Compound; Symmetry; System; Theory; Remark; Result
triclinic NiTeO2; P1; neutral O vacancy defect (site 7 of 8), 32-site supercell; GGA-PBEsol; -; "mean outward shift of the defect site's first shell of neighbours -0.232 Å; largest shift of a host atom 0.431 Å"
monoclinic CaMgTaN3; P2_1/m; -; GGA-PBEsol; without LO-TO splitting; top optical phonon 718 cm-1
hexagonal ScPdSn; P-62c; neutral Pd vacancy defect (10-fold site), 36 atoms per supercell, pure elements as reference; AM05; doubtful: it includes the strain energy of another functional's geometry; defect formation energy 2.38 eV
monoclinic La2AgF8; C2/m; -; r²SCAN; -; "lattice constant a 7.569 Å; lattice constant b 11.33 Å; lattice constant c 4.423 Å; density 4.883 g/cm³; mean distance to the nearest neighbour 2.233 Å; β of the conventional cell 105.5 °"
Na2AgPO4; I-42m; -; HSE; -; "theoretical widest gap near the Fermi level 3.392 eV; theoretical gap between filled and empty levels 3.392 eV"
orthorhombic ordered GaAs0.5Sb0.5(1 0 0) surface; Pmn2_1; d_slab = 10.4 Å; HSE; -; ionization energy 5.10 eV
WCr4Al; F-43m; Mn substituting for Cr, 1 in 16; GGA-PBEsol; -; substitution energy -0.15 eV
tetragonal CZTS; I-42m; Be on the Zn site, substitution level 1/4; GGA-PBEsol; -; substitution energy -0.30 eV